Simulation summary

With r2SCAN+rVV10, we obtain for the Li(110)/Mo₂C(101) interface a work of separation of 2.43 J/m², a work of adhesion (at most twice the metal's surface energy) of 1.10 J/m² and a contact angle of 0 degrees.
With r2SCAN+rVV10, we obtain for P3121 BiPO4(10-10) on I-42d CuAlS2(101) a work of separation of 0.94 J/m² and an interface dipole of -1.14 eV.
With r2SCAN+rVV10, we obtain for Pd(111) on Si3N4(10−10) (α-silicon nitride structure) (remark: this method failed its lab check) a work of separation of 2.13 J/m² and a work of adhesion (at most twice the metal's surface energy) of 2.13 J/m².
Calculations on Cu₃VSe₄(110) (P4̄3m) on an Y₂O₃(110) (Ia3̄) substrate with r2SCAN+rVV10 yield a work of separation of 0.88 J/m² and an interface dipole of 3.00 eV.